{"formula": "wurtzite GaN with Li on 8.33% of the cation sites and P on 8.33% of the cation sites", "case": "stress-free, one quasi-random Ga40Li4P4N48 cell, lowest unconstrained path found for polarization reversal in 48 formula units", "xc": "r2SCAN+rVV10", "remark": "not checked against measurements", "switching barrier [meV per formula unit]": 77.6}
{"formula": "anatase-based superlattice with TiO2 and SnO2 layers parallel to the (100) plane", "case": "2 and 2 cation planes in turn, stress-free, space group Pmna", "xc": "r2SCAN+rVV10", "remark": "not checked against measurements", "mean bond length of Ti [Å]": 1.961, "shortest bond of Ti [Å]": 1.867, "effective coordination number of Ti": 5.7, "largest displacement of Ti from its ideal site [Å]": 0.10, "mean bond length of Sn [Å]": 2.037, "shortest bond of Sn [Å]": 2.010}
{"formula": "RuSi", "sg": "Pm-3m", "case": "in shear on (001) along [100], other stresses relaxed", "xc": "DFT-r2SCAN", "remark": "past the first instability in r2SCAN", "strain energy (at 35% shear strain) [meV/atom]": 438.2}
{"formula": "non-crystalline HfAl2O5", "case": "one N2 molecule, most stable site in a single supercell, center 0.67 Å from the nearest unperturbed host atom, shortest guest–host distance d(N–Al) = 2.02 Å", "xc": "r2SCAN on r2SCAN+rVV10 geometries", "remark": "not checked against measurements; a learned potential made the glass; bonds of the glass change; for the intact gas, which may also react with the glass", "solution energy (from the free gas, negative if bound) [eV]": 1.01}
{"formula": "an adlayer of chd on Al/Ru-terminated RuAl(110)", "case": "1.01 nm² cell, chd: 1,3-cyclohexadiene", "xc": "RPBE//rev-vdW-DF2", "remark": "not checked against measurements", "mean adsorption energy per adsorbate (negative if bound) (1.0 per nm²) [eV]": -0.72, "mean adsorption energy per adsorbate (negative if bound) (2.0 per nm²) [eV]": -0.59, "mean adsorption energy per adsorbate (negative if bound) (3.0 per nm²) [eV]": 0.03, "mean adsorption energy per adsorbate (negative if bound) (3.9 per nm²) [eV]": 0.49}
{"formula": "gaseous Cu(C14H20O2)2 (C14H20O2 has SMILES CC(C)(C)C1=CC=C(C(C)(C)C)C(=O)C1=O)", "case": "from the P21/c polymorph, 2 formula units per primitive cell", "xc": "rev-vdW-DF2", "dipole moment [D]": 0.00, "mean Cu-O bond length [Å]": 1.906}
{"formula": "unfunctionalized TiN(100)", "case": "ordered monolayer of the alkyne C8H6 (R-C≡CH → RCC* + ½ H2, R = phenyl), 3.74 molecules/nm², 1 per cell", "xc": "BEEF-vdW on rev-vdW-DF2 geometries", "remark": "not checked against measurements", "reaction energy per molecule (from the uncoated surface and the gas, negative if favourable) [eV]": -0.45, "work function of the uncoated surface [eV]": 3.15}
{"formula": "electron-attachment-induced fragmentation of vapor-phase AsH2(NiPr2) into AsH(NiPr2)⁻ and neutral H", "xc": "B2GP-PLYP-D3(BJ)//ωB97X-D3(BJ)", "remark": "not checked against measurements", "thermochemical threshold energy at 0 K [eV]": 1.88}
{"formula": "cation-anion co-doped m-ZrO2 (P21/c), Sc on 6.25% of cation sites, H on 3.12% of anion sites", "case": "0 GPa, Zr30Sc2O62H2 quasirandom supercell, single configuration", "xc": "DFT-r2SCAN", "remark": "not checked against measurements", "energy relative to the polar Pca21 phase [meV per formula unit]": -55.3}
{"formula": "OH-terminated amorphous SiO2 (4.1 OH/nm²)", "case": "reaction O-H* + O-ZnCl* → (O)2Zn* + HCl (later ligand exchange; following O-H* + ZnCl2 → O-ZnCl* + HCl; the grafted Zn is bonded to one O and one OH of the surface), slab model with a 1.45 nm² lateral cell", "xc": "r2SCAN+rVV10", "remark": "one patch of a glass that a learned potential made; the saddle may be that of another motion", "zero-point correction to the activation barrier [eV]": -0.10}
{"formula": "Br adatom on the Mo(321) surface with an initial Br areal density of 6.3 nm⁻²", "case": "slab area 1.11 × 10⁻¹⁴ cm² per cell", "xc": "rev-vdW-DF2", "net Bader charge on the adsorbate [e]": -0.47, "work function change on adsorption [eV]": 0.11, "highest harmonic wavenumber of the adsorbate [cm-1]": 168}
{"formula": "Si–Ge bond cleavage in Si(OH)3-Ge(SiH3)3 (a cluster model of SiGe) by HF in aqueous solution", "case": "3 additional explicit water molecules, 1 M etchant, associative mechanism", "xc": "PBE0-D3(BJ)/SMD//B3LYP-D4", "remark": "this method missed its lab check", "Gibbs energy of the reactant complex relative to the separated reactants (25 °C) [kJ/mol]": 14.5, "Gibbs energy of the first transition state relative to the separated reactants (Si-F forms, 25 °C) [kJ/mol]": 56.8, "Gibbs energy of the first intermediate relative to the separated reactants (adduct, 25 °C) [kJ/mol]": 39.1, "Gibbs energy of the second transition state relative to the separated reactants (Si-Ge breaks, 25 °C) [kJ/mol]": 40.1, "Gibbs energy of the second intermediate relative to the separated reactants (with the bond broken and a new group on the center, 25 °C) [kJ/mol]": 14.2, "Gibbs energy of the third transition state relative to the separated reactants (H transfer, 25 °C) [kJ/mol]": 14.8}